## Ba3FeN3 in P63/m, no. 176, O substituting for N (O_N), site fraction 1/12
r2SCAN meta-GGA results
remark: doubtful: it includes the strain energy of another functional's geometry
ΔE_sub: -2.70 eV